Simulation summary

We ran r²SCAN+rVV10 on the etch step (*Si)3SiI + I2(g) → (*Si)2SiI2 + *SiI (I2 breaking the Si-Si back bond) on Si(111) surface with each topmost Si atom bonded to one H atom (1.15 nm² supercell) (remark: a ligand bridges two atoms, which the equation doesn't show; other bonds change too) and found that its zero-point correction to the reaction energy (from the separated reactants to the product) is 0.00 eV.